First-principles data

Compound & System & Functional & Remark & Result \\
\hline
H$_3$PO$_4$-assisted hydrolysis of the Ge–Ge bond in the germanium cluster model Ge(OH)$_3$-GeH$_3$ in aqueous solution & 3 further explicit waters, etchant at 1 mol/L, an alternative to the lowest path found, associative path & r²SCAN-D4/SMD//B3LYP-D4 & this method missed its lab check; ωB97M-V's barriers for Ge and SiGe are far above those from measured etch rates & free energy of activation ΔG$_{act}$ (25 °C, max. rise from reactants or any prior minimum) 157.6 kJ mol⁻¹ \\
aqueous oxidation of the Si-Si bond of SiH3-SiH3 (a cluster model of silicon) by H2O2 with HCl & 3 further explicit waters, etchant at 1 mol/L, its parts already together, an alternative to the lowest path found, one-step oxidation & ωB97M-V/C-PCM//B3LYP-D4 & this method missed its lab check & free energy of activation ΔG$_{act}$ (25 °C, max. rise from reactants or any prior minimum) 140.9 kJ mol⁻¹ \\
OH⁻ attack on a SiF$_3$-N(CH$_3$)$_2$ cluster representing SiCN with Si–N bond rupture in aqueous medium & 3 further explicit waters, etchant at 1 mol/L, associative path & r²SCAN-D4/SMD//B3LYP-D4 & this method missed its lab check; ωB97M-V's Si-N barriers are far below those from measured etch rates & free energy of activation ΔG$_{act}$ (25 °C, max. rise from reactants or any prior minimum) 40.7 kJ mol⁻¹; log10 of the per-bond transition state theory rate in s⁻¹ at 25 °C in 1 M etchant 5.7 \\
aqueous cleavage of the Si-O bond of SiF-O at a corner of the prism Si6O9, on the edge between its two triangles, whose other corners bear H (a cluster model of SiO2) by OH⁻ & 3 further explicit waters, etchant at 1 mol/L, associative path & r²SCAN-D4/SMD//B3LYP-D4 & this method missed its lab check & free energy of activation ΔG$_{act}$ (25 °C, max. rise from reactants or any prior minimum) 44.1 kJ mol⁻¹; log10 of the per-bond transition state theory rate in s⁻¹ at 25 °C in 1 M etchant 5.1 \\
Al–P bond cleavage in Al(OH)$_2$(H$_2$O)-PH$_2$ (a cluster model of AlP) by HCl in aqueous solution & 3 further explicit waters, etchant at 1 mol/L, its parts already together, an alternative to the lowest path found, a path on which the metal first binds the new group & PBE0-D3(BJ)/SMD//B3LYP-D4 & this method missed its lab check; the metal has fewer neighbors than in many solids, so may react far more easily than its film; the metal may hold too few waters; ωB97M-V's barriers on metals are below measured ones & free energy of activation ΔG$_{act}$ (25 °C, max. rise from reactants or any prior minimum) 39.0 kJ mol⁻¹ \\
the aqueous cleavage of the Si-As bond of SiF3-AsH2 (a cluster model of arsenic-doped silicon) by water & 3 further explicit waters, in pure water, associative path & ωB97M-V/C-PCM//B3LYP-D4 & this method missed its lab check & free energy of activation ΔG$_{act}$ (25 °C, max. rise from reactants or any prior minimum) 57.8 kJ mol⁻¹; log₁₀(k$_{TST}$/s⁻¹) per bond (pure H₂O, 25 °C) 2.7 \\
HCl-induced Ge–O bond rupture in the germanium model cluster Ge(GeH$_3$)$_3$–OH in aqueous media & 3 further explicit waters, etchant at 1 mol/L, its parts already together, direct path with no adduct & LC-ωPBE-D3(BJ)/SMD//B3LYP-D4 & this method missed its lab check; a deeper minimum may come first, from which it would be higher & free energy of activation ΔG$_{act}$ (25 °C, max. rise from reactants or any prior minimum) 24.2 kJ mol⁻¹; log₁₀(k$_{TST}$/s⁻¹) per bond (25 °C, [preassociated etchant] = 1 M) 8.6 \\
hydrolytic cleavage of the zirconium–oxygen bond of the ZrO$_2$ model compound Zr(OH)F$_2$-OZr(OH)$_3$ by H$_3$O⁺ in aqueous acid & 3 further explicit waters, etchant at 1 mol/L, hydrolysis & r²SCAN-D4/SMD//B3LYP-D4 & this method missed its lab check; the metal has fewer neighbors than in many solids, so may react far more easily than its film; the metal may hold too few waters; ωB97M-V's barriers on metals are below measured ones; forms with a further bridge, which can be much lower, were left out & free energy of activation ΔG$_{act}$ (25 °C, max. rise from reactants or any prior minimum) 54.4 kJ mol⁻¹; log10 of the per-bond transition state theory rate in s⁻¹ at 25 °C in 1 M etchant 3.3 \\
hydrolytic cleavage of the silicon–oxygen bond of the SiO$_2$ model compound SiF$_3$-OSi(OH)$_3$ by H$_3$O⁺ in aqueous acid & 4 further explicit waters, etchant at 1 mol/L, associative path & ωB97M-V/C-PCM//B3LYP-D4 & this method missed its lab check; probably too high, as the hydronium must stay beside the bond & free energy of activation ΔG$_{act}$ (25 °C, max. rise from reactants or any prior minimum) 67.9 kJ mol⁻¹; log10 of the per-bond transition state theory rate in s⁻¹ at 25 °C in 1 M etchant 0.9 \\
NH$_3$-assisted aqueous reaction Si(NH$_2$)$_2$(OH)-OSiH$_3$ + H2O (Si–O cleavage, Si oxynitride cluster model) & 3 further explicit waters, etchant at 1 mol/L, associative path & LC-ωPBE-D3(BJ)/SMD//B3LYP-D4 & this method missed its lab check; probably overstates the barrier, as another protonated group would leave first & free energy of activation ΔG$_{act}$ (25 °C, max. rise from reactants or any prior minimum) 77.3 kJ mol⁻¹; log10 of the per-bond transition state theory rate in s⁻¹ at 25 °C in 1 M etchant -0.7 \\
the aqueous cleavage of the Si-O bond of Si(OSiH3)(CH3)2-OSiH3 (a cluster model of a low-k organosilicate) by two HF & 3 further explicit waters, etchant at 1 mol/L, its parts already together, direct path with no adduct & LC-ωPBE-D3(BJ)/SMD//B3LYP-D4 & this method missed its lab check & free energy of activation ΔG$_{act}$ (25 °C, max. rise from reactants or any prior minimum) 80.9 kJ mol⁻¹; log₁₀(k$_{TST}$/s⁻¹) per bond (25 °C, [preassociated etchant] = 1 M) -1.4 \\
aqueous HF attack breaking the Si-O bond at Si(CH$_3$)$_2$-O in the low-κ organosilicate ring model Si(CH$_3$)$_2$O(SiH$_2$O)$_3$ & 3 further explicit waters, etchant at 1 mol/L, associative path & ωB97M-V/C-PCM//B3LYP-D4 & this method missed its lab check & free energy of activation ΔG$_{act}$ (25 °C, max. rise from reactants or any prior minimum) 108.5 kJ mol⁻¹; log10 of the per-bond transition state theory rate in s⁻¹ at 25 °C in 1 M etchant -6.2 \\
H$_3$PO$_4$-facilitated water attack on cluster-modeled SiO$_2$ (SiF$_3$-OSi(OH)F$_2$) with Si-O bond rupture in an aqueous medium & 3 further explicit waters, etchant at 1 mol/L, associative path & r²SCAN-D4/SMD//B3LYP-D4 & this method missed its lab check; a lower path may exist & Gibbs energy of activation at 25 °C taken as the largest increase from the reactants or any preceding minimum on or off the reaction path 49.4 kJ mol⁻¹; log10 of the per-bond transition state theory rate in s⁻¹ at 25 °C in 1 M etchant 4.1 \\
aqueous-phase H$_2$O$_2$ oxidation of the Si(SiH$_3$)F$_2$-SiH$_3$ cluster model of Si at its Si-Si bond & no further explicit waters, etchant at 1 mol/L, one-step oxidation & ωB97M-V/SMD//B3LYP-D4 & this method missed its lab check; a closed shell was kept, though an open one is lower; probably too high, as this functional overestimates saddles with a long O-O bond & free energy of activation ΔG$_{act}$ (25 °C, max. rise from reactants or any prior minimum) 137.4 kJ mol⁻¹; log10 of the per-bond transition state theory rate in s⁻¹ at 25 °C in 1 M etchant -11.3; common logarithm of the per-bond second-order rate constant k$_2$ in L mol⁻¹ s⁻¹ (Eyring theory, 25 °C, infinite dilution) -11.3 \\
aqueous H$_2$O$_2$–F⁻ oxidation of the Si–H bond of Si(GeH$_3$)$_3$–H as a molecular model of SiGe & 3 further explicit waters, etchant at 1 mol/L, its parts already together, an alternative to the lowest path found, multistep oxidation & PBE0-D3(BJ)/SMD//B3LYP-D4 & this method missed its lab check & free energy of activation ΔG$_{act}$ (25 °C, max. rise from reactants or any prior minimum) 117.2 kJ mol⁻¹ \\
oxidation of the Si-Si bond of SiH-Si by H$_2$O$_2$ with HCl in water, at a corner of a ten-atom silicon cage capped with H as on a (111) face (cluster model) & 3 further explicit waters, etchant at 1 mol/L, its parts already together, one-step oxidation & ωB97M-V/C-PCM//B3LYP-D4 & this method missed its lab check & free energy of activation ΔG$_{act}$ (25 °C, max. rise from reactants or any prior minimum) 141.5 kJ mol⁻¹; log₁₀(k$_{TST}$/s⁻¹) per bond (25 °C, [preassociated etchant] = 1 M) -12.0 \\
wet-etch step in which aqueous F⁻ breaks the Ge-O bond of the GeO$_2$ cluster model Ge(OGeH$_3$)$_2$(OH)-OGeH$_3$ & 3 further explicit waters, etchant at 1 mol/L, associative path & ωB97M-V/SMD//B3LYP-D4 & this method missed its lab check & free energy of activation ΔG$_{act}$ (25 °C, max. rise from reactants or any prior minimum) 72.4 kJ mol⁻¹; log10 of the per-bond transition state theory rate in s⁻¹ at 25 °C in 1 M etchant 0.1; common logarithm of the per-bond second-order rate constant k$_2$ in L mol⁻¹ s⁻¹ (Eyring theory, 25 °C, infinite dilution) 0.1 \\
the aqueous cleavage of the Si-N bond of SiF3-NHBH2 (a cluster model of SiBN) by water & 3 further explicit waters, in pure water, associative path & DLPNO-CCSD(T)/CBS//B3LYP-D4 plus ωB97M-V/SMD solvation & this method missed its lab check; ωB97M-V's Si-N barriers are far below those from measured etch rates & free energy of activation ΔG$_{act}$ (25 °C, max. rise from reactants or any prior minimum) 61.7 kJ mol⁻¹; log₁₀(k$_{TST}$/s⁻¹) per bond (pure H₂O, 25 °C) 2.0 \\
aqueous-phase hydrolysis of the Si-O linkage by water in the SiH$_2$(GeH$_3$)-OH cluster representing SiGe & 3 further explicit waters, in pure water, an alternative to the lowest path found, direct path with no adduct & PBE0-D3(BJ)/SMD//B3LYP-D4 & this method missed its lab check & free energy of activation ΔG$_{act}$ (25 °C, max. rise from reactants or any prior minimum) 83.7 kJ mol⁻¹ \\
the aqueous cleavage of the Si-C bond of Si(OH)3-C6H5 (a cluster model of a low-k film, as made or after a plasma) by water & 3 further explicit waters, in pure water, an alternative to the lowest path found, direct path with no adduct & PBE0-D3(BJ)/SMD//B3LYP-D4 & this method missed its lab check & free energy of activation ΔG$_{act}$ (25 °C, max. rise from reactants or any prior minimum) 152.1 kJ mol⁻¹ \\
aqueous-phase hydrolysis of the Ti-O linkage by water in the TiF$_3$-OTi(OH)$_3$ cluster representing TiO$_2$ & 3 further explicit waters, in pure water, hydrolysis & r²SCAN-D4/SMD//B3LYP-D4 & this method missed its lab check; the metal has fewer neighbors than in many solids, so may react far more easily than its film; the metal may hold too few waters; ωB97M-V's barriers on metals are below measured ones; forms with a further bridge, which can be much lower, were left out & free energy of activation ΔG$_{act}$ (25 °C, max. rise from reactants or any prior minimum) 47.3 kJ mol⁻¹; log₁₀(k$_{TST}$/s⁻¹) per bond (pure H₂O, 25 °C) 4.5 \\
H$_3$PO$_4$-facilitated splitting of the Si–N linkage of Si(OH)$_3$-NHSiF$_3$ (a molecular model of silicon nitride) by water in aqueous media & 3 further explicit waters, etchant at 1 mol/L, associative path & PBE0-D3(BJ)/SMD//B3LYP-D4 & this method missed its lab check; ωB97M-V's Si-N barriers are far below those from measured etch rates & free energy of activation ΔG$_{act}$ (25 °C, max. rise from reactants or any prior minimum) 71.5 kJ mol⁻¹; log10 of the per-bond transition state theory rate in s⁻¹ at 25 °C in 1 M etchant 0.3 \\
aqueous cleavage of the Ge-O bond of Ge(GeH3)3-OH (a cluster model of germanium) by acid hydrolysis with H3O⁺ & 3 further explicit waters, etchant at 1 mol/L, associative path & ωB97M-V/SMD//B3LYP-D4 & this method missed its lab check; the vibrations don't confirm a saddle & free energy of activation ΔG$_{act}$ (25 °C, max. rise from reactants or any prior minimum) 32.0 kJ mol⁻¹; log10 of the per-bond transition state theory rate in s⁻¹ at 25 °C in 1 M etchant 7.2; common logarithm of the per-bond second-order rate constant k$_2$ in L mol⁻¹ s⁻¹ (Eyring theory, 25 °C, infinite dilution) 7.2 \\
aqueous cleavage of the Si-H bond of SiH(NH2)2-H (a cluster model of hydrogen-rich nitride or polysilazane) by water & 3 further explicit waters, in pure water, associative path & LC-ωPBE-D3(BJ)/SMD//B3LYP-D4 & this method missed its lab check; another path, with a much lower barrier, may be taken instead & free energy of activation ΔG$_{act}$ (25 °C, max. rise from reactants or any prior minimum) 69.9 kJ mol⁻¹; log₁₀(k$_{TST}$/s⁻¹) per bond (pure H₂O, 25 °C) 0.5 \\
the aqueous cleavage of the Si-O bond of SiH3-OH by OH⁻ & 3 further explicit waters, etchant at 1 mol/L, associative path & r²SCAN-D4/SMD//B3LYP-D4 & this method missed its lab check & free energy of activation ΔG$_{act}$ (25 °C, max. rise from reactants or any prior minimum) 53.0 kJ mol⁻¹; log10 of the per-bond transition state theory rate in s⁻¹ at 25 °C in 1 M etchant 3.5 \\
aqueous-phase Si–H hydrolysis of SiH(OH)$_2$-H by H2O & 3 further explicit waters, in pure water, associative path & ωB97M-V/SMD//B3LYP-D4 & this method missed its lab check & free energy of activation ΔG$_{act}$ (25 °C, max. rise from reactants or any prior minimum) 103.5 kJ mol⁻¹; log₁₀(k$_{TST}$/s⁻¹) per bond (pure H₂O, 25 °C) -5.3 \\
aqueous oxidation of the Si-Sb bond of Si(OH)3-SbH2 (a cluster model of antimony-doped silicon) by H2O2 & 3 further explicit waters, etchant at 1 mol/L, an alternative to the lowest path found, multistep oxidation & ωB97M-V/SMD//B3LYP-D4 & this method missed its lab check; rough, as a constrained structure stands in for a saddle; probably too high, as this functional overestimates saddles with a long O-O bond & free energy of activation ΔG$_{act}$ (25 °C, max. rise from reactants or any prior minimum) 121.6 kJ mol⁻¹ \\
aqueous cleavage of the Si-O bond of SiF$_3$-OSi(CH$_3$)$_3$ (a cluster model of a silylated oxide or low-k film) by water & 3 further explicit waters, in pure water, associative path & LC-ωPBE-D3(BJ)/SMD//B3LYP-D4 & this method missed its lab check & free energy of activation ΔG$_{act}$ (25 °C, max. rise from reactants or any prior minimum) 44.3 kJ mol⁻¹; log₁₀(k$_{TST}$/s⁻¹) per bond (pure H₂O, 25 °C) 5.0 \\
aqueous cleavage of the Si-Sb bond of SiH2(OH)-SbH2 (a cluster model of antimony-doped silicon) by water (helped by NH3) & 3 further explicit waters, etchant at 1 mol/L, an alternative to the lowest path found, direct path with no adduct & LC-ωPBE-D3(BJ)/SMD//B3LYP-D4 & this method missed its lab check & free energy of activation ΔG$_{act}$ (25 °C, max. rise from reactants or any prior minimum) 62.5 kJ mol⁻¹ \\
the aqueous cleavage of the Si-O bond of SiH(CH3)2-OSiH3 (a cluster model of a silylated oxide or low-k film) by water & 3 further explicit waters, in pure water, direct path with no adduct & PBE0-D3(BJ)/SMD//B3LYP-D4 & this method missed its lab check & free energy of activation ΔG$_{act}$ (25 °C, max. rise from reactants or any prior minimum) 114.6 kJ mol⁻¹; log₁₀(k$_{TST}$/s⁻¹) per bond (pure H₂O, 25 °C) -7.3 \\
HF/H$_3$PO$_4$-induced Si–O scission in Si(OH)F$_2$-OSiH$_3$ (a cluster mimicking SiO$_2$) in aqueous medium & 3 further explicit waters, etchant at 1 mol/L, its parts already together, associative path & LC-ωPBE-D3(BJ)/SMD//B3LYP-D4 & this method missed its lab check & free energy of activation ΔG$_{act}$ (25 °C, max. rise from reactants or any prior minimum) 41.1 kJ mol⁻¹; log₁₀(k$_{TST}$/s⁻¹) per bond (25 °C, [preassociated etchant] = 1 M) 5.6 \\
Si–O bond cleavage in Si(OH)$_3$-OH by F⁻ in aqueous solution & 4 further explicit waters, etchant at 1 mol/L, an alternative to the lowest path found, associative path & LC-ωPBE-D3(BJ)/SMD//B3LYP-D4 & this method missed its lab check & free energy of activation ΔG$_{act}$ (25 °C, max. rise from reactants or any prior minimum) 77.7 kJ mol⁻¹ \\